Calculated properties

SnU2Rb2Se6 (C2/m) | r²SCAN+rVV10 | average partial charge on rubidium by Bader partitioning 0.81 e | average partial charge on uranium by Bader partitioning 1.95 e | average partial charge on tin by Bader partitioning 0.96 e | average partial charge on selenium by Bader partitioning -1.08 e
C6H18I6N2Pb (P2_1/c) | r²SCAN+rVV10 | B/G 2.65 | vl 2.48 km/s | transverse speed of sound 1.24 km/s | vm 1.40 km/s | Debye temperature θD 166 K | minimum lattice thermal conductivity 0.44 W/(m K)
FeTl3O6 (Cmc2_1) | DFT-r2SCAN | ΔEf -0.94 eV/atom
CrBe2KF8 (R-3) | DFT-HSE06 | computed band gap Eg 6.06 eV